Q: What does r2SCAN meta-GGA give for TaN (P6̄m2) (WC structure, under uniaxial tensile stress along [21̄1̄0])?
A: The Ta-N bond length (most elongated bond of this type) under a tensile strain of 0% is 2.226 angstrom, the Ta-N bond length (most elongated bond of this type) under a tensile strain of 1% is 2.233 angstrom, the Ta-N bond length (most elongated bond of this type) under a tensile strain of 2.5% is 2.244 angstrom, the Ta-N bond length (most elongated bond of this type) under a tensile strain of 5% is 2.263 angstrom, the Ta-N bond length (most elongated bond of this type) under a tensile strain of 7.5% is 2.283 angstrom and the Ta-N bond length (most elongated bond of this type) under a tensile strain of 10% is 2.303 angstrom.